{"compound": "LaGaTe2", "space_group": "R-3m", "method": "r²SCAN+rVV10", "volume [Å³/atom]": 33.9}